DFT results

the gas-phase dissociative electron attachment e⁻ + AlMe2(OMe) → AlMe2⁻ + OCH3 was studied in ωB97M-V//ωB97X-D3(BJ) (remark: not checked against measurements), where its thermochemical onset at 0 K equals 4.11 eV.
the capture of a free electron by vapor-phase In(SiH3)3 with dissociation to In(SiH3)2⁻ + SiH3 was studied in r2SCAN-D4//ωB97X-D3(BJ) (remark: not checked against measurements), where its thermochemical onset at 0 K equals 0.46 eV.
the gas-phase dissociative electron attachment e⁻ + SiH3(iPr) → SiH2(iPr) + H⁻ was studied in r2SCAN-D4//ωB97X-D3(BJ) (remark: not checked against measurements), where its thermochemical onset at 0 K equals 3.06 eV.
Within ωB97M-V//ωB97X-D3(BJ), the gas-phase dissociative ionization e⁻ + CHCl=CHCl → CHClCH + Cl⁺ + 2 e⁻ (parent molecule: (Z)-1,2-dichloroethylene) is found to have a thermochemical onset at 0 K of 17.05 eV.